First-principles data

Formula	Space group	Case	Method	Remark	Result
MgSiN2	P3m1	-	PET-OMat-S (machine-learned potential)	-	enthalpy of formation -0.9 eV/atom
ordered Si0.5Ge0.125Sn0.375	R3m, rhombohedral	-	r2SCAN meta-GGA	doubtful: it includes the strain energy of another functional's geometry	enthalpy of formation 0.2 eV/atom
SnCaCl4	P4/nmm, tetragonal	-	GLLB-SC	-	average electron effective mass 0.70 m0
AlY2P3	P-6m2, hexagonal	-	DFT (PBEsol)	-	enthalpy of formation -1.0 eV/atom
Ta2LiAgO6	Cmmm, orthorhombic	at p = 4 GPa	DFT (PBE)	-	longest center-to-vertex distance in the Ta coordination polyhedron 1.996 angstrom; relative volume change -2.422 %
Pt2Pd3Ge2Sn3	P3m1, trigonal	at p = 6 GPa	optB88-vdW	-	N(E) within ~0.2 eV of E_F 0.443 states/eV per atom
lanthanum lutetium oxide	P3m1, trigonal	uniaxial [0001] strain of +2%, laterally clamped	DFT (PBEsol)	without LO-TO splitting	top zone-centre optical mode 507 1/cm
SrBaSb4O12	P2/m, monoclinic	uniaxial [100] strain of +2.25%, laterally clamped	DFT (PBEsol)	-	uniaxial normal stress (compression negative) 4.643 GPa
ordered Si0.125Ge0.875	Cm, monoclinic	(010)-plane biaxial strain: -1%	r2SCAN meta-GGA	-	strain energy E_s 2.870 meV per atom; average in-plane stress (tensile positive) -1.913 GPa
diamond-cubic Ge	Fd-3m	-	HSE06 hybrid DFT	-	calculated VBM–CBM gap 0.3 eV
Ga7InTe3Se5	P3m1, trigonal	shear strain of +1.12% between the [11-20] and [0001] directions	PBE+D3(BJ)	doubtful: the gap is so narrow that the bands may be inverted	hole effective mass (harmonic mean over directions) 0.108 m0
Ba2HfTiSe6	P-3m1	-	DFT (PBEsol)	-	enthalpy of formation -1.6 eV/atom